Calculated properties

At the vdW-DF2 level, AlMe3 adsorbed on bare Mo(110) (coverage 0.89 per nm², intact) (remark: the same calculation in r2SCAN+rVV10 missed its lab check; at best metastable, as a reacted form is lower in r2SCAN+rVV10) shows an E$_{ad}$ with ½ E(Al2Me6) as the gas-phase reference of -0.62 eV.
At the vdW-DF2 level, AlCl3 adsorbed on bare WC(0001), ending in W (coverage 1.14 per nm², intact) (remark: the same calculation in r2SCAN+rVV10 missed its lab check; at best metastable, as a reacted form is lower in r2SCAN+rVV10) shows an E$_{ads}$ (vs. ½ Al$_{2}$Cl$_{6}$) of -1.15 eV.
According to vdW-DF2, adsorbed TMA on the clean ZrN (100) facet (coverage 0.73 per nm², intact) (remark: the same calculation in r2SCAN+rVV10 missed its lab check) has an E$_{ad}$ with ½ E(Al2Me6) as the gas-phase reference of -1.42 eV.
According to r²SCAN+rVV10 in VASP, AlCl3 adsorbed on hydroxylated MgO(111), with 13.1 bridging OH per nm² (coverage 1.09 per nm², intact) (remark: not checked against measurements) has an E$_{ads}$ (vs. ½ Al$_{2}$Cl$_{6}$) of -2.24 eV.
According to HSE06-D3(BJ)//r²SCAN+rVV10, the reaction As2(g) → As2* (adsorption of a growth species) on bare GaAs(001)-c(4×4) (β structure) (1.28 nm² cell) (remark: not checked against measurements; a bond of the slab itself opens; includes a rearrangement of the surface) has an adsorption energy (negative values indicate binding) of -1.54 eV.
At the BEEF-vdW on rescaled rev-vdW-DF2 geometries level, atomic Cl on the Ir(111) surface (1.7 Cl atoms/nm², most stable site) (remark: the same calculation in rev-vdW-DF2 missed its lab check on pure metals) shows an adsorption energy (Cl taken from gaseous HCl minus ½ H2, negative if exothermic) of -0.68 eV.
At the BEEF-vdW on rescaled rev-vdW-DF2 geometries level, atomic B on the Al-terminated θ-CuAl2(001) surface (1.4 B atoms/nm², most stable site) (remark: the same calculation in rev-vdW-DF2 missed its lab check on pure metals) shows an E$_{ad}$ of B with μ_B = E(BH$_{3}$) − (3/2) E(H$_{2}$) (gas-phase molecules, negative if exothermic) of -0.01 eV.
According to rev-vdW-DF2, the atomic P adsorbate on the Al-terminated RuAl (100) facet (1.4 P atoms/nm², most stable site) (remark: this method missed its lab check on pure metals) has an E$_{ad}$ of P with μ_P = E(PH$_{3}$) − (3/2) E(H$_{2}$) (gas-phase molecules, negative if exothermic) of -1.42 eV.
According to rev-vdW-DF2 on r²SCAN+rVV10 geometries, atomic neon (one atom) on free-standing pristine ML 1H-WSe$_{2}$ (remark: r2SCAN+rVV10 missed its lab check on the few such cases measured) has a physisorption energy (negative if bound) of -0.049 eV and an energy in the potential well inside the pore with respect to the isolated gas species of 7.25 eV.
At the r²SCAN+rVV10 level, AlMe2Cl adsorbed on bare anatase TiO2(001) (coverage 0.78 per nm², intact) (remark: not checked against measurements; the real surface's reconstruction is left out; at best metastable, as a reacted form is lower in r2SCAN+rVV10) shows an energy of adsorption from one-half of an isolated [(CH3)2AlCl]2 molecule of -2.47 eV.
According to HSE06-D3//r²SCAN+rVV10, AlCl3 on hydroxylated wurtzite ZnO (10-10) with 3.0 on-top OH, 3.0 bridging OH and 3.0 co-adsorbed H2O molecules per nm² (not dissociated, surface concentration 0.75E14 cm-2) (remark: not checked against measurements; a bond of the surface opens) has an E$_{ads}$ (vs. ½ Al$_{2}$Cl$_{6}$) of -2.03 eV.
According to HSE06-D3//r²SCAN+rVV10, AlMe3 adsorbed on hydroxylated monoclinic HfO2(001), with 7.6 bridging OH per nm² (coverage 0.95 per nm², intact) (remark: not checked against measurements) has an E$_{ad}$ with ½ E(Al2Me6) as the gas-phase reference of -1.38 eV.
According to r²SCAN+rVV10, AlMe2Cl adsorbed on bare TiN(111), ending in Ti (coverage 1.08 per nm², intact) (remark: this method missed its lab check; the slab's magnetism is unchecked; the slab's magnetism is probably much exaggerated; at best metastable, as a reacted form is lower in r2SCAN+rVV10) has an energy of adsorption from one-half of an isolated [(CH3)2AlCl]2 molecule of -2.17 eV.
According to rev-vdW-DF2//r²SCAN+rVV10, adsorbed BH$_{3}$ on an unsupported MoS$_{2}$ monolayer (coverage 0.72 per nm², intact) (remark: not checked against measurements) has an E$_{ads}$ (vs. ½ B$_{2}$H$_{6}$) of 0.24 eV.
At the RPBE-D3//r²SCAN+rVV10 level, AlMe3 adsorbed on 4H-SiC(000-1), with one H on each top C atom (coverage 1.02 per nm², intact) (remark: not checked against measurements) shows an E$_{ad}$ with ½ E(Al2Me6) as the gas-phase reference of -0.11 eV.
According to r²SCAN+rVV10 on rescaled rev-vdW-DF2 geometries, atomic N on the Si-terminated IrSi(011) surface (axes b < a < c, 1.3 N atoms/nm², most stable site) (remark: the same calculation in rev-vdW-DF2 missed its lab check on pure metals) has an E$_{ad}$ of N with μ_N = E(NH$_{3}$) − (3/2) E(H$_{2}$) (gas-phase molecules, negative if exothermic) of 1.65 eV.